Computed values

At the r2SCAN meta-GGA level, K2Ti2O3Se2 [C2/m] shows a hole mass (along b) of 0.52 m_e, a hole mass (at 17° from the normal to the bc plane) of 4.9 m_e and a hole mass (at 17° from c) of 7.0 m_e.
At the r²SCAN+rVV10 level, CuInIBr3 [P1] shows a hole mass (at 20° from [1−10]) of 2.0 m_e, a hole mass (at 22° from c) of 4.2 m_e and a hole mass (at 22° from [110]) of 12 m_e.